Calculated properties

| compound | symmetry | system | expt. | theory | remark | magnetic moment [μ_B/atom] |
|---|---|---|---|---|---|---|
| ordered Co₃Ge₀.₅Si₀.₅ | P4/mmm | - | - | DFT (PBE) | - | 0.8 |
| CrSeTe | P3m1 | - | - | DFT (PBEsol) | - | 0.8 |
| MnCoGeSi11 | P21 | - | - | DFT (PBE) | - | 0.0 |
| Fe₅Ni | P6̄m2 | - | - | DFT (r2SCAN) | not the ground state | 2.3 |
| FeHO₂ | P1̄ | at 4 GPa | - | DFT-LDA | - | 0.0 |
| gamma-nickel | - | - | saturation moment per atom = 0.616 μB (fcc, ground state, T = 0) | LDA (VWN) | - | 0.6 |
| Fe₃Se₃Tl | P6₃/m | - | - | PW91 | - | 0.9 |
| full-Heusler AlMnNi₂ | - | - | - | DFT (r2SCAN) | - | 1.2 |
| CoO₅SrY₂ | Immm | FM state | - | DFT (PBEsol) | - | 0.2 |
| BaO₂SV | Pmm2 | - | - | DFT (r2SCAN) | - | 0.2 |
| trirutile iron tellurate | - | - | - | PBE+U | - | 0.0 |
| HfN₄VZr₂ | Pmm2 | +2.4% strain along [010], no Poisson relaxation | - | DFT (PBE) | - | 0.2 |
| 1T-vanadium diselenide | - | - | - | DFT (r2SCAN) | - | 0.4 |
| NiPt₂Sb₂ | Ibam | - | - | DFT (PBE) | - | 0.0 |
| B₂Fe₂NiPt | Fmm2 | - | - | DFT (PBE) | - | 0.7 |
| RuCoNi | P3m1 | +2% biaxial strain in the (0001) plane | - | DFT (PBE) | - | 0.6 |